Simulation summary

Crystal; Case; Theory; Remark; Ni Hirshfeld charge [e]; Total Hirshfeld charge on the hydroxido ligand [e]; Hirshfeld charge of the hexafluoroacetylacetonato ligand [e]; Spin population (Hirshfeld) of the nickel atom; Unpaired spin population on the hydroxyl ligand from Hirshfeld analysis; Hirshfeld spin density on the hexafluoroacetylacetonato (hfac) ligand
gaseous Ni(OH)(hfac)⁺; doublet, cation of: (hexafluoroacetylacetonato)(hydroxo)nickel; ωB97X-D3(BJ); a ground state's spin is unsure; 0.53; -0.09; 0.56; 1.55; 0.36; -0.91